Calculated properties

Calculations on RuCoSi2 [No. 4] (+3.6% shear strain between [010] and [100]) with PBEsol yield a density of states within about 0.2 eV of the Fermi level of 0.636 states/eV per atom, a spin polarisation near the Fermi level of -10.56 %, a largest spin moment on one atom of 0.508 μB, an energy relative to the unstrained cell of 5.667 meV/atom and a shear stress of 4.121 GPa. With optB88-vdW, we obtain for Cu6GaPb [No. 25] (-1% uniaxial strain along [100]) a density of states within about 0.2 eV of the Fermi level of 0.291 states/eV per atom, an energy relative to the unstrained cell of 0.370 meV/atom and a uniaxial stress, positive in tension of -0.958 GPa. With PBE+D3(BJ), we obtain for Tl4C3 [No. 166] a density of states within about 0.2 eV of the Fermi level of 0.177 states/eV per atom. Calculations on KAlRu2O6 [Imm2] (+1% biaxial strain in the (001) plane, other dimensions held) with r2SCAN+rVV10 (remark: doubtful: the average over energy may be far from the value at the Fermi level itself, and can even change the other way) yield a density of states within about 0.2 eV of the Fermi level of 0.593 states/eV per atom.